Simulation summary

At the r²SCAN+rVV10, calibrated level, the indium tin antimonide InSn3Sb (space group C2/m) (element: Sn) shows a ¹¹⁹Sn Mössbauer isomer shift of 2.02 mm/s.

At the r²SCAN, calibrated level, BaSn2 intermetallic (space group P-3m1) (element: Sn) shows a ¹¹⁹Sn Mössbauer isomer shift of 2.17 mm/s.